| Compound | Space group | Case | Theory | Remark | Result |
|---|---|---|---|---|---|
| VW2NbS8 | Pmm2 | - | LDA | - | density of states within about 0.4 eV of the Fermi level 0.389 states/eV per atom |
| Ru2IrNiSi8 | R3m | - | r2SCAN+SOC | - | density of states within about 0.4 eV of the Fermi level 0.366 states/eV per atom |
| TiHf2NbO8 | P2 | ε = +1.5% along [010], all other strain components zero | vdW-DF-cx | doubtful: the average over energy may be far from the value at the Fermi level itself, and can even change the other way | density of states within about 0.4 eV of the Fermi level 0.330 states/eV per atom; spin polarisation near the Fermi level 53.29 % |
| cubic palladium diselenide | - | - | rev-vdW-DF2 | - | density of states within about 0.4 eV of the Fermi level 0.567 states/eV per atom |
| GaB5N4As2 | P3m1 | - | GFN1-xTB (tight binding) | - | density of states within about 0.4 eV of the Fermi level 0.096 states/eV per atom |
| HfVO4 | Pmc2_1 | - | PBEsol | - | density of states within about 0.4 eV of the Fermi level 0.235 states/eV per atom; spin polarisation near the Fermi level 68.53 %; largest spin moment on one atom 0.700 μB |
| PbGe5 | C2/m | -1.5% [100] uniaxial strain | WC | - | density of states within about 0.4 eV of the Fermi level 0.190 states/eV per atom; uniaxial stress, positive in tension -1.230 GPa |
| Hf3Al3C5 | P6_3/mmc | - | MS2 | - | density of states within about 0.4 eV of the Fermi level 0.080 states/eV per atom |